Calculated properties

According to r²SCAN, a neutral lithium-on-iron antisite defect (Li(Fe)) in LiFeO3 (space group R-3) (40-atom cell) has an avg. 1NN radial relaxation around the defect (+ outward, − inward) of 0.181 Å and a largest host-atom relaxation distance of 0.276 Å. At the GGA-PBEsol level, CsRbMg2P2 (space group P4mm) shows a volume of 27.3 A^3/atom. According to HSE12s, a (001) film of Y3Cu2Zn4 (about 8 Å thick (on the ordered crystal's own axes), with Sc for the outermost Y) has a DOS within ~0.2 eV of EF of 0.671 states/eV per atom. According to r²SCAN, Zr3Ti5Au2Ag2 (space group Imm2) has a mean Ti–neighbor distance (12 nearest neighbors) of 2.977 Å. According to r²SCAN, an In6AsSb5(110) slab (space group Amm2) (8.4 Å film) (remark: doubtful: it includes the strain energy of another functional's geometry) has a surface energy γ of 0.33 J/m2. According to r²SCAN, a neutral sulfur-on-silver antisite defect (S(Ag)) in Ag2Ti2HfS6 (space group P-31m) (33-atom cell, from the pure elements) has an energy of formation of 1.12 eV. At the GGA-PBEsol level, lanthanum incorporated on the yttrium sublattice (La(Y)) in YZnIn2 (space group P4/mmm) (1 in 8) shows a DOS within ~0.4 eV of EF of 0.385 states/eV per atom. According to r²SCAN, In2B2As3Sb (space group P1) has a volume of 21.4 A^3/atom.